| crystal | space group | system | functional | remark | result |
|---|---|---|---|---|---|
| wurtzite zinc telluride | P6_3mc | +1.5% biaxial strain parallel to (10-10) | optB88-vdW | - | elastic strain energy 3.223 meV per atom; average in-plane stress (σ_xx + σ_yy)/2 (tensile > 0) 1.178 GPa |
| ω-titanium | - | -0.75% [0001] uniaxial strain | GFN1-xTB (tight binding) | without LO-TO splitting | highest optical phonon frequency at Γ 279 cm-1 |
| InSc4N2S | P-6m2 | at the lattice parameters of Sc4InC2S | r2SCAN | - | density of electronic states g(E) within roughly 0.2 eV on either side of the Fermi level 0.470 states/eV per atom |
| Pd3TeSe | R3 | - | TM | - | density of electronic states g(E) within roughly 0.4 eV on either side of the Fermi level 0.370 states/eV per atom; alloy formation enthalpy from the R32 parent compounds Pd3Te2 and Pd3Se2 -4.674 meV per atom |